Task: estimate the ωB97M-V//ωB97X-D3(BJ) result for the vapor-phase conversion of MoCl4 to Mo(CH3N(CH3)NH)Cl3 by protonolysis with (CH3)2NNH2 (byproduct HCl).
Answer: Eckart tunnelling factor κ at 100 °C for the highest TS 1, Eckart tunnelling factor κ at 200 °C for the highest TS 1, Eckart tunnelling factor κ at 300 °C for the highest TS 1 and Eckart tunnelling factor κ at 400 °C for the highest TS 1

Task: estimate the ωB97M-V//ωB97X-D3(BJ) result for the gas-phase reaction HfCpCl3 + Si(OOH)(OSiH3)3 → Hf(OOSi(OSiH3)3)Cl3 + CpH (second reactant: a molecular model of a hydroperoxide; surface modeled: silica) (remark: another of the model's groups binds in the highest saddle, which may lie too low).
Answer: Eckart tunnelling factor κ at 100 °C for the highest TS 2.4, Eckart tunnelling factor κ at 200 °C for the highest TS 1.7, Eckart tunnelling factor κ at 300 °C for the highest TS 1.4 and Eckart tunnelling factor κ at 400 °C for the highest TS 1.3

Q: What does ωB97M-V//ωB97X-D3(BJ) give for the gas-phase abstraction reaction of H atoms with SiH2I2 to give SiHI2 and H2?
A: The Eckart tunnelling factor κ at 100 °C for the highest TS is 1.6, the Eckart tunnelling factor κ at 200 °C for the highest TS is 1.4, the Eckart tunnelling factor κ at 300 °C for the highest TS is 1.2 and the Eckart tunnelling factor κ at 400 °C for the highest TS is 1.2.

Q: What does ωB97M-V//ωB97X-D3(BJ) give for the gas-phase reaction SiCl3(CH2CH2CH3) + Si(O)(OSiH3)3 → SiCl3(CH2CHCH3) + Si(OH)(OSiH3)3 (second reactant: a molecular model of a non-bridging oxygen, which is an Si-O radical; surface modeled: silica)?
A: The Eckart tunnelling factor κ at 100 °C for the highest TS is 1, the Eckart tunnelling factor κ at 200 °C for the highest TS is 1, the Eckart tunnelling factor κ at 300 °C for the highest TS is 1 and the Eckart tunnelling factor κ at 400 °C for the highest TS is 1.

Q: What does ωB97M-V//ωB97X-D3(BJ) give for the gas-phase reaction Al(CH3)3 + Si(OH)(NH2)3 → Al(OSi(NH2)3)(CH3)2 + CH4 (second reactant: a molecular model of a silanol on nitride; surface modeled: silicon nitride)?
A: The Eckart tunnelling factor κ at 100 °C for the highest TS is 1, the Eckart tunnelling factor κ at 200 °C for the highest TS is 1, the Eckart tunnelling factor κ at 300 °C for the highest TS is 1 and the Eckart tunnelling factor κ at 400 °C for the highest TS is 1.

Q: What does ωB97M-V//ωB97X-D3(BJ) give for the gas-phase ligand exchange IrF6 + BCl3 → IrClF5 + BCl2F?
A: The Eckart tunnelling factor κ at 100 °C for the highest TS is 1, the Eckart tunnelling factor κ at 200 °C for the highest TS is 1, the Eckart tunnelling factor κ at 300 °C for the highest TS is 1 and the Eckart tunnelling factor κ at 400 °C for the highest TS is 1.

Task: estimate the ωB97M-V//ωB97X-D3(BJ) result for the protonolysis reaction WO2Cl2(g) + N2H4(g) → WO2(NH2NH)Cl(g) + HCl(g).
Answer: Eckart tunnelling factor κ at 100 °C for the highest TS 1.3, Eckart tunnelling factor κ at 200 °C for the highest TS 1.2, Eckart tunnelling factor κ at 300 °C for the highest TS 1.1 and Eckart tunnelling factor κ at 400 °C for the highest TS 1.1

Task: estimate the ωB97M-V//ωB97X-D3(BJ) result for the gas-phase addition of BCl3 to MoOF4 to form Mo(BCl2O)ClF4.
Answer: Eckart tunnelling factor κ at 100 °C for the highest TS 1, Eckart tunnelling factor κ at 200 °C for the highest TS 1, Eckart tunnelling factor κ at 300 °C for the highest TS 1 and Eckart tunnelling factor κ at 400 °C for the highest TS 1

Task: estimate the ωB97M-V//ωB97X-D3(BJ) result for the gas-phase insertion WH2Cp2 + SiH2 → WH(SiH3)Cp2.
Answer: Eckart tunnelling factor κ at 100 °C for the highest TS 1, Eckart tunnelling factor κ at 200 °C for the highest TS 1, Eckart tunnelling factor κ at 300 °C for the highest TS 1 and Eckart tunnelling factor κ at 400 °C for the highest TS 1

Task: estimate the ωB97M-V//ωB97X-D3(BJ) result for the gas-phase oxidative addition Ir(C2H4)Cp + H2O → IrH(C2H4)Cp(OH).
Answer: Eckart tunnelling factor κ at 100 °C for the highest TS 2.3, Eckart tunnelling factor κ at 200 °C for the highest TS 1.7, Eckart tunnelling factor κ at 300 °C for the highest TS 1.5 and Eckart tunnelling factor κ at 400 °C for the highest TS 1.3

Task: estimate the ωB97M-V//ωB97X-D3(BJ) result for the gas-phase ligand-exchange reaction IrF6 + SiH2I2 → IrF5I + SiH2FI.
Answer: Eckart tunnelling factor κ at 100 °C for the highest TS 1, Eckart tunnelling factor κ at 200 °C for the highest TS 1, Eckart tunnelling factor κ at 300 °C for the highest TS 1 and Eckart tunnelling factor κ at 400 °C for the highest TS 1

Q: What does ωB97M-V//ωB97X-D3(BJ) give for the gas-phase silylation SiHCl3 + SiHCl3 → SiHCl2SiCl3 + HCl?
A: The Eckart tunnelling factor κ at 100 °C for the highest TS is 2.2, the Eckart tunnelling factor κ at 200 °C for the highest TS is 1.6, the Eckart tunnelling factor κ at 300 °C for the highest TS is 1.4 and the Eckart tunnelling factor κ at 400 °C for the highest TS is 1.2.

Task: estimate the ωB97M-V//ωB97X-D3(BJ) result for the gas-phase ligand-exchange reaction SiH3N(CH3)2 + SiCl4 → SiH2ClN(CH3)2 + SiHCl3.
Answer: Eckart tunnelling factor κ at 100 °C for the highest TS 1, Eckart tunnelling factor κ at 200 °C for the highest TS 1, Eckart tunnelling factor κ at 300 °C for the highest TS 1 and Eckart tunnelling factor κ at 400 °C for the highest TS 1

Task: estimate the ωB97M-V//ωB97X-D3(BJ) result for the silylation channel of the gas-phase ScCl3 + Si2H6 reaction leading to Sc(SiH3)Cl2 + SiH3Cl.
Answer: Eckart tunnelling factor κ at 100 °C for the highest TS 1, Eckart tunnelling factor κ at 200 °C for the highest TS 1, Eckart tunnelling factor κ at 300 °C for the highest TS 1 and Eckart tunnelling factor κ at 400 °C for the highest TS 1

Task: estimate the ωB97M-V//ωB97X-D3(BJ) result for the gas-phase reaction CoCp(CO) + SiH3NHSiH3 → CoH(N(SiH3)2)Cp(CO) (second reactant: a molecular model of an imide bridge; surface modeled: silicon nitride).
Answer: quantum tunnelling correction factor at 100 °C from the Eckart model for the singlet pathway's highest transition state 2.3, quantum tunnelling correction factor at 200 °C from the Eckart model for the singlet pathway's highest transition state 1.6, quantum tunnelling correction factor at 300 °C from the Eckart model for the singlet pathway's highest transition state 1.4 and quantum tunnelling correction factor at 400 °C from the Eckart model for the singlet pathway's highest transition state 1.3

Task: estimate the ωB97M-V//ωB97X-D3(BJ) result for the formation of AlCl2 and SiH3Cl from AlCl3 and SiH3 via gas-phase abstraction.
Answer: Eckart tunnelling factor κ at 100 °C for the highest TS 1, Eckart tunnelling factor κ at 200 °C for the highest TS 1, Eckart tunnelling factor κ at 300 °C for the highest TS 1 and Eckart tunnelling factor κ at 400 °C for the highest TS 1